DFT results

perovskite PbTiO3, (001) film at +1% biaxial strain, space group Amm2 | DD-PBE0 on r2SCAN+rVV10 geometries (remark: not checked against measurements) | calculated electronic band gap 3.05 eV
near-interfacial V_O in an amorphous ZrO2/SiO2 bilayer, both layers amorphous, 0.3 Å into the amorphous ZrO2 from interface 1, at a site bonded to 1 Si + 1 Zr, Fermi level at the VBM of amorphous ZrO2, against O2 molecules | HISS (remark: one site in one model; not checked against measurements) | ΔHf (q = +1) 2.76 eV | ΔHf (q = 0) 5.82 eV
clean TiN (100) facet, MoCl5 adsorbed on a full inhibitor layer of 3-hexyne (bound by hexyne → C6H9* + ½ H2; 2.8 per nm²), less one molecule per cell,, 1.78 nm² cell, gas at 10 Pa | transition-state theory on r2SCAN+rVV10 (remark: not checked against measurements; its electronic state is in doubt; with estimated vibrations) | log₁₀ of the equilibrium fractional surface coverage of the undissociated molecule at 400 °C, reactions excluded 0.0
amorphous Si3N4 with 4.3×10¹⁴ cm⁻² NH2 and 4.3×10¹⁴ cm⁻² NH, reaction RuO4 → RuO4* (in which the surface's Si-N bond parts) at a full inhibitor layer of butylamine (bound by BuNH2 → C4H11N*; 1.7 per nm²), 1.16 nm² cell | HSE06-D3(BJ)//r2SCAN+rVV10 (remark: not checked against measurements; from a constrained structure, not a true saddle; its edge-sharing tetrahedra may be unusually reactive; one patch of a glass that a learned potential made; the slab has a lower form) | saddle-point energy relative to the isolated reactants 2.56 eV | shift of the transition-state energy by the inhibitor, inhibited less uninhibited surface, each at its best site 2.00 eV
CH2C(O)CHC(CH)O on CO-precovered Ru(0001) (3.9 CO/nm²), 1.02 nm² cell | rev-vdW-DF2 (remark: this method missed its lab check on clean surfaces) | formation energy E_f with respect to gaseous CH4, H2O and H2 4.83 eV | adsorption energy relative to that on the clean surface (positive = destabilized) 0.14 eV
NH4⁺-assisted cleavage by F⁻ of the Si–O bond in a Si(OH)3-OSiH3 cluster representing SiO2 in water, 3 further explicit waters, etchant at 1 mol/L, its parts already together, associative path | r2SCAN-D4/SMD//B3LYP-D4 (remark: this method missed its lab check) | ΔG‡(25 °C, largest rise from reactants or any earlier minimum) 53.0 kJ/mol | base-10 logarithm of the per-bond Eyring rate in s⁻¹ at 25 °C and a pre-associated etchant concentration of 1 mol L⁻¹ 3.5
α-quartz silicon(IV) oxide in P3221, pair made of a missing oxygen atom and hydrogen at an interstitial site (V_{O}–H_{i}), charge 0, spin 1/2, about C1 symmetry, nucleus: O with 2 Si at 1.61 Å, 2.94 Å from the atom with the most spin | HSE (remark: this charge is never the stable one) | isotropic hyperfine parameter a for ¹⁷O -59.3 MHz | uniaxial hyperfine constant b of the oxygen-17 nucleus (A∥ = a + 2b) -6.99 MHz | nuclear quadrupole coupling constant of ¹⁷O -5.59 MHz | EFG asymmetry (Vxx − Vyy)/Vzz 0.13 | N↑ − N↓ in the atom's Voronoi cell 0.080 electrons | spin-up minus spin-down s occupation in the atom's PAW sphere 0.007 electrons
reaction WOF4(g) + 5 SiH2Cl2(g) → WSi2(s) + 2 SiF2(g) + SiO(g) + 10 HCl(g) | r2SCAN+rVV10//rev-vdW-DF2 (remark: this method missed its lab check, putting depositions too far uphill) | electronic reaction energy ΔEr 9.09 eV | Gibbs reaction energy at 200 °C, all gases at 1 bar each 4.40 eV | Gibbs reaction energy at 300 °C, all gases at 1 bar each 3.49 eV | Gibbs reaction energy at 400 °C, all gases at 1 bar each 2.58 eV
AlSb in F-43m, interstitial N | G0W0@r2SCAN + r2SCAN+rVV10 relaxation energies (remark: a lower state may be missing; spin-orbit coupling matters here, and is left out; not converged with the cell's size; not checked against measurements) | charge-state transition level (1+/0) referenced to the VBM 0.20 eV | charge-state transition level (0/1-) referenced to the VBM 0.81 eV
NH3-assisted hydrolysis of the Si–C bond in SiF3-CH3 (a low-k organosilicate cluster model) in aqueous solution, 3 further explicit waters, etchant at 1 mol/L, an alternative to the lowest path found, associative path | r2SCAN-D4/SMD//B3LYP-D4 (remark: this method missed its lab check) | ΔG‡(25 °C, largest rise from reactants or any earlier minimum) 129.3 kJ/mol
polar orthorhombic (Pca21) ZrO2 with Gd on 6.25% of the cation sites, Ti on 3.12% of the cation sites and compensating vacancies on 1.56% of the O sites, stress-free, one quasi-random Zr29Gd2TiO63 cell, uniform polarization reversal through the tetragonal structure | r²SCAN (remark: not checked against measurements) | ferroelectric switching barrier 19.6 meV per formula unit | energy offset of the reversed-polarization state from the starting state, without dopant migration 0.4 meV per formula unit | Ps along c (ΔP/2) 45.2 μC/cm²
an O vacancy near the interface of amorphous HfO2 on amorphous Al2O3, 5.5 Å into the amorphous HfO2 from interface 1, total charge +2, reaction: H in the O vacancy + H on a nearby anion → the vacancy + H2 | HSE06 + transition-state theory with a kT/h prefactor (remark: one path at one site in one model; the reactants have a lower arrangement; not checked against measurements) | common logarithm of the forward rate coefficient in s⁻¹, with zero-point correction, at 125 °C 10.9 | common logarithm of the forward rate coefficient in s⁻¹, with zero-point correction, at 400 °C 12.0
aqueous conversion of [MoO2(C4H4O6)(OH)(H2O)]⁻ (distorted octahedral, singlet, ligand bound by 1 alcohol O and 1 carboxyl O, protonated at alcohol O and carboxyl O) to [MoO2(C4H4O6)(OH)]⁻ (octahedral, singlet, ligand bound by 1 alcohol O and 2 carboxyl O, protonated at alcohol O and carboxyl O), balanced by liquid water; ligand, in any protonation state: L-tartrate | r2SCAN-D4/SMD//B3LYP-D4 with no outer waters (remark: not checked against measurements) | standard-state Gibbs free energy change (25 °C) -0.3 kJ/mol
corundum (aluminum(III) oxide), missing aluminum atom (V_{Al}), charge -1, spin 1, about C1 symmetry, nucleus: O with 3 Al at 1.77 to 1.84 Å, 3.12 Å from the atom with the most spin | DD-PBE0 on HSE06 geometries | isotropic hyperfine parameter a for ¹⁷O -4.05 MHz | uniaxial hyperfine constant b of the oxygen-17 nucleus (A∥ = a + 2b) -2.68 MHz | N↑ − N↓ in the atom's Voronoi cell 0.030 electrons
reaction 6 Pt(CH3)2(cod)(g) + 5 SiHCl3(g) → Pt6Si5(s) + 6 CH2CHCCH(g) + 12 C2H2(g) + 7 H2(g) + 12 CH3(g) + 15 HCl(g), cod: 1,5-cyclooctadiene | rev-vdW-DF2 (remark: this method missed its lab check, putting depositions too far uphill) | electronic reaction energy ΔEr 69.30 eV | Gibbs reaction energy at 200 °C, all gases at 1 bar each 32.04 eV | Gibbs reaction energy at 300 °C, all gases at 1 bar each 25.46 eV | Gibbs reaction energy at 400 °C, all gases at 1 bar each 18.86 eV
zinc blende GeSi, chromium at an interstitial site (Cr_{i}) | r2SCAN with HSE06 band edges (remark: a lower state may be missing; less sure for a partly filled d or f shell) | charge-state transition level (1+/0) referenced to the VBM 0.93 eV | charge-state transition level (1+/0) under the CBM 0.17 eV